a-InGaZnO4 (cooling rate 3 K/ps), O atom (neighbours Zn at 1.84 Å (which has 4 O), Ga at 1.88 Å (5 O), In at 2.14 Å (6 O); 2.32 Å from the defect) at an O vacancy (charge 0; the missing O was bonded to 1 In, 1 Ga and 2 Zn; nearest metals Ga at 1.6 Å, Zn at 1.9 Å, Zn at 2.5 Å, In at 2.5 Å and Ga at 3.5 Å) by LAK on r²SCAN geometries (remark: such values missed their lab check; a learned potential made the glass) -> quadrupole coupling C_Q of ¹⁷O -2.72 MHz, field-gradient asymmetry η 0.62